Calculated properties

formula	system	theory	remark	result
disordered RuO₂ on Ru(0001) with an OH density of 3.8 nm⁻² (ruthenium native-oxide model)	reaction Ru(EtCp)2 → C14H17Ru* + H* (by C-H scission; Ru(EtCp)2 = bis(ethylcyclopentadienyl)ruthenium) at a full inhibitor layer of acetylacetone (enol) (bound by Hacac + OH* → C5H7O2* + H2O; 2.5 per nm²), less one molecule per cell,, 1.57 nm² cell	optB88-vdW//r²SCAN+rVV10	not checked against measurements; its electronic state is in doubt; one patch of a glass that a learned potential made	transition-state level, with the zero of energy at the separated reactants 0.71 eV; surface reaction barrier starting from the adsorbed state 2.25 eV; TS energy on the inhibited surface relative to that on the uninhibited surface, each at its best site 1.23 eV; final-state energy with products adsorbed, relative to reactants at infinite separation -0.53 eV
clean Cu(111)	reaction Rh(acac)3 → Rh(acac)2* + acac* (Rh(acac)3 = tris(acetylacetonato)rhodium), 1.48 nm² cell, gas at 10 Pa	transition-state theory on rev-vdW-DF2//r²SCAN+rVV10	this method missed its lab check on sticking probabilities; a lower, reacted state exists; with estimated vibrations	log10[k(250 °C)/s⁻¹] for the adsorbed precursor state reacting 3.5
amorphous HfO₂ with 6.7 OH per 100 Å² of surface	reaction O-H* + Hf(OiPr)4 → O-Hf(OiPr)3* + iPrOH (Hf(OiPr)4 = tetraisopropoxohafnium) at a full inhibitor layer of bis(dimethylamino)dimethylsilane (bound by SiMe2(NMe2)2 + H* → SiC4H12N* + C2H7N; 1.7 per nm²), less one molecule per cell,, 1.19 nm² cell, gas at 10 Pa	transition-state theory on optB88-vdW//r²SCAN+rVV10	not checked against measurements; crowded by its periodic images; one patch of a glass that a learned potential made; with estimated vibrations	Arrhenius activation energy at 250 °C, relative to the adsorbed state 0.32 eV; log10[k(250 °C)/s⁻¹] for the adsorbed precursor state reacting 10.0
clean Ru(101̄0)	bis(ethylcyclopentadienyl)ruthenium adsorbed on a full inhibitor layer of (dimethylamino)trimethylsilane (bound by SiMe3(NMe2) → SiC5H14N* + ½ H2; 2.2 per nm²), less one molecule per cell,, 0.92 nm² cell, gas at 10 Pa	transition-state theory on r²SCAN+rVV10	not checked against measurements; crowded by its periodic images; its electronic state is in doubt; r2SCAN+rVV10's magnetism here may be an artefact; with estimated vibrations	log10(θ) at adsorption-desorption equilibrium for the intact molecule, 250 °C, reactions ignored -1.5
amorphous SiO₂ with 4.1 OH per 100 Å² of surface	reaction [C4H9O3P]H* + Ru(EtCp)(dmpd) → [C4H9O3P]Ru(EtCp)* + Hdmpd (Ru(EtCp)(dmpd) = (2,4-dimethylpentadienyl)(ethylcyclopentadienyl)ruthenium) at a full inhibitor layer of butylphosphonic acid (bound by BuPO3H2 + OH* → PC4H10O3* + H2O; 3.4 per nm²), 1.45 nm² cell, gas at 10 Pa	transition-state theory on rev-vdW-DF2//r²SCAN+rVV10	not checked against measurements; a higher saddle may lie on the way; an unconfirmed saddle; one patch of a glass that a learned potential made; the slab has a lower form; with estimated vibrations	log10 of the reactive sticking coefficient at 250 °C -15.0
bare W(110)	reaction SiH3(NiPr2) → SiH2(NiPr2)* + H* (SiH3(NiPr2) = (diisopropylamino)silane) at a full inhibitor layer of aniline (bound by aniline → C6H6N* + ½ H2; 2.7 per nm²), 1.48 nm² cell	rev-vdW-DF2//r²SCAN+rVV10	not checked against measurements	final-state energy with products adsorbed, relative to reactants at infinite separation -1.45 eV
NH₂/H-terminated Si(100)-(2×1) (one of each per dimer, all NH₂ on the same side of the dimer row)	bis(ethylcyclopentadienyl)ruthenium adsorbed on a full inhibitor layer of butanethiol (bound by BuSH + NH2* → C4H9S* + NH3; 3.4 per nm²), less one molecule per cell,, 1.18 nm² cell	rev-vdW-DF2//r²SCAN+rVV10	not checked against measurements; crowded by its periodic images	energy of molecular adsorption, with negative values meaning bound -1.06 eV
amorphous Al₂O₃ with 7.2 OH per 100 Å² of surface	reaction O-H* + RuO4 → O-RuO3(OH)*, 1.11 nm² cell, gas at 10 Pa	transition-state theory on r²SCAN+rVV10	this method missed its lab check on sticking probabilities; includes a surface proton's move; one patch of a glass that a learned potential made; the slab has a lower form	Arrhenius activation energy at 250 °C, relative to the adsorbed state 1.55 eV; log10[k(250 °C)/s⁻¹] for the adsorbed precursor state reacting -3.1; log10 of the gross forward rate per site in s⁻¹ at 250 °C, not corrected for the reverse reaction -6.8
clean Mo(110)	reaction MoO2Cl2 → MoO2Cl* + Cl* at a full inhibitor layer of CF3C2H4SH (bound by CF3C2H4SH → C3H4SF3* + ½ H2; 5.9 per nm²), less one molecule per cell,, 1.54 nm² cell, gas at 10 Pa	transition-state theory on optB88-vdW//r²SCAN+rVV10	not checked against measurements; from a constrained structure, not a true saddle; the rate leaves out the wait in a deeper state, so may be far too fast; the reference layer relaxed to a lower form; the top may be a constrained point on the way into the layer; the top of the way in, as none of the reaction's own was located; with estimated vibrations	log10[k(400 °C)/s⁻¹] for the adsorbed precursor state reacting 7.1
hydroxylated monoclinic ZrO2(-111), with 4.5 bridging OH per nm², carrying the product of O-H* + Ru(EtCp)(dmpd) → O-Ru(EtCp)* + Hdmpd	reaction Ru(EtCp)* + H2 → RuH(EtCp)* + H* (with that H on an atom that held the fragment), 1.33 nm² cell	r²SCAN+rVV10	the reference surface relaxed to a lower form; the surface rearranged as it relaxed	product-state length of the newly formed H–O bond 0.96 Å; product-state length of the newly formed Ru–H bond 1.71 Å
H-capped germanium (100)-(2×1) surface, one H on each atom of the dimers	reaction HfCl4 → HfCl3* + Cl*, 1.28 nm² cell	HSE06-D3(BJ)//r²SCAN+rVV10	r2SCAN+rVV10 missed its lab check on barriers	surface reaction barrier starting from the adsorbed state 1.75 eV; transition-state level, with the zero of energy at the separated reactants 0.96 eV
amorphous Si3N4 with 4.3 NH2 and 4.3 NH per nm²	tris(acetylacetonato)rhodium adsorbed, 2.33 nm² cell, gas at 10 Pa	transition-state theory on HSE06-D3(BJ)//r²SCAN+rVV10	not checked against measurements; one patch of a glass that a learned potential made; the slab has a lower form	log10(θ) at adsorption-desorption equilibrium for the intact molecule, 250 °C, reactions ignored -4.5
amorphous TiO₂ (4.1 OH/nm²) after the reaction O-H* + Ru(PhEt)(Et-chd) → O-Ru(PhEt)(Et-chd·H)*	reaction Ru(PhEt)(Et-chd·H)* + H2 → Ru(Et-chd·H)(H2)* + PhEt (with the co-reactant's H-H bond parted), 1.46 nm² cell, gas at 10 Pa	transition-state theory on HSE06-D3(BJ)//r²SCAN+rVV10	not checked against measurements; a lower path may exist; an approximate top, which may be no true saddle; one patch of a glass that a learned potential made; the precursor's own reaction is doubtful	log10 of the net rate per site in s⁻¹ at 150 °C, ignoring competing reactions -9.8; log10 of the net rate per site in s⁻¹ at 250 °C, ignoring competing reactions -7.2; log10 of the net rate per site in s⁻¹ at 350 °C, ignoring competing reactions -5.3; log10 of the net rate per site in s⁻¹ at 450 °C, ignoring competing reactions -4.0
bare c-TaN(100) (distorted)	reaction MoO2Cl2 → MoO2Cl* + Cl* at a full inhibitor layer of aniline (bound by aniline → C6H6N* + ½ H2; 3.9 per nm²), less one molecule per cell,, 1.54 nm² cell, gas at 10 Pa	transition-state theory on r²SCAN+rVV10	not checked against measurements; from a constrained structure, not a true saddle; its electronic state is in doubt; the ideal slab's distortion is peculiar to this cell; with estimated vibrations	Arrhenius activation energy at 400 °C, relative to the adsorbed state 0.90 eV; log₁₀ of the Arrhenius prefactor for the surface reaction starting from the adsorbed state, in s⁻¹, at 400 °C 13.2; log10[k(400 °C)/s⁻¹] for the adsorbed precursor state reacting 6.5; log10 of the reverse rate constant in s⁻¹ at 400 °C 0.8; log10 of the reactive sticking coefficient at 400 °C 0.0
clean TiN(100)	(ethylcyclopentadienyl)(pyrrolyl)ruthenium adsorbed on a full inhibitor layer of bis(dimethylamino)dimethylsilane (bound by SiMe2(NMe2)2 → SiC4H12N* + C2H6N*; 1.1 per nm²), 1.78 nm² cell, gas at 10 Pa	transition-state theory on rev-vdW-DF2//r²SCAN+rVV10	not checked against measurements; its electronic state is in doubt; with estimated vibrations	log10(θ) at adsorption-desorption equilibrium for the intact molecule, 250 °C, reactions ignored -9.7
hydroxylated (0001) surface of hexagonal La₂O₃ with 10.0 OH groups per nm²	MoCl5 adsorbed on a full inhibitor layer of butanethiol (bound by BuSH + OH* → C4H9S* + H2O; 5.8 per nm²), 1.20 nm² cell, gas at 10 Pa	transition-state theory on optB88-vdW//r²SCAN+rVV10	not checked against measurements; the slab has a lower form; the surface has many forms, and lower ones may exist; with estimated vibrations	log10(θ) at adsorption-desorption equilibrium for the intact molecule, 400 °C, reactions ignored -8.6
amorphous MoO₃ surface bearing 4.1 OH groups per square nanometer, a model of the native oxide on Mo metal	reaction Ru(EtCp)2 → C14H17Ru* + H* (by C-H scission; Ru(EtCp)2 = bis(ethylcyclopentadienyl)ruthenium) at a full inhibitor layer of aniline (bound by aniline + OH* → C6H6N* + H2O; 2.7 per nm²), less one molecule per cell,, 1.46 nm² cell, gas at 10 Pa	transition-state theory on rev-vdW-DF2//r²SCAN+rVV10	not checked against measurements; a structure isn't fully relaxed; from a constrained structure, not a true saddle; its electronic state is in doubt; one patch of a glass that a learned potential made; the product can fall back, so it assumes a further step that takes 1 s; with estimated vibrations	log10 of the net rate per site in s⁻¹ at 150 °C, ignoring competing reactions -13.2; log10 of the net rate per site in s⁻¹ at 250 °C, ignoring competing reactions -13.3; log10 of the net rate per site in s⁻¹ at 350 °C, ignoring competing reactions -13.4
amorphous Si₂N₂O surface terminated with 1.7 NH₂, 3.4 OH and 3.4 NH groups per nm²	reaction O-H* + Ru(PhEt)(Et-chd) → O-Ru(PhEt)(Et-chd·H)* (Ru(PhEt)(Et-chd) = (1-ethyl-1,4-cyclohexadiene)(ethylbenzene)ruthenium), 1.18 nm² cell	r²SCAN+rVV10	this method missed its lab check on barriers; a lower path may exist; its edge-sharing tetrahedra may be unusually reactive; one patch of a glass that a learned potential made; the slab has a lower form	surface reaction barrier starting from the adsorbed state 1.56 eV; transition-state level, with the zero of energy at the separated reactants 0.58 eV